Computed values

SiO2 film on the Si(110) substrate, Si dangling bond (backed by three Si, a centre of the Pb family) (charge 0; spin moment 1 μB; 1.0 Å into the Si from the interface; nearest its centre are Si at 0.0 Å, Si at 2.3 Å and Si at 2.3 Å) in a stack by PBEsol on HSE06 geometries (remark: atoms' shifts narrowly missed their lab check; one small model of the interface) -> defect-induced Si 2p core-level binding-energy shift without final-state effects, for an individual atom 0.0 Å from the defect centre 0.12 eV, defect-induced ΔEB(Si 2p) (initial state, averaged over 3 atoms 2.3 Å from the defect center) 0.02 eV, defect-induced ΔEB(O 1s) (initial state, averaged over 2 atoms 3.3 Å from the defect center) 0.01 eV, defect-induced Si 2p core-level binding-energy shift without final-state effects, for an individual atom 3.7 Å from the defect centre 0.03 eV, defect-induced ΔEB(Si 2p) (initial state, averaged over 4 atoms 3.8 Å from the defect center) 0.01 eV, defect-induced ΔEB(Si 2p) (initial state, averaged over 2 atoms 3.9 Å from the defect center) -0.01 eV